DFT results

| crystal | system | method | shortest bond from adsorbate F to surface Rh [Å] | longest Rh-F bond length within the adsorbate [Å] |
|---|---|---|---|---|
| RhF6 adsorbed on Rh(111) precovered with 7.9 CO per nm² | 1.01 nm² cell | rev-vdW-DF2 | 2.09 | 2.01 |